First-principles data

DFT (r2SCAN) predicts that an unsupported Ø 0.84 nm nanowire with [001] axial orientation, made of rhodium silicide (Pnma, #62) (longitudinal transport at 300 K, one 26-atom Rh13Si13 unit per period) (remark: not checked against measurements; partly reconstructed from the ideal cut) has a ballistic Landauer conductance of 4.19 G₀, a G_ballistic/A of 0.583 ×10¹⁵ S/m², a (G_bal/A)/(G_bal/A)_bulk of 2.44 and a conductivity ratio σ/σ_bulk assuming equal, constant relaxation times of 1.88.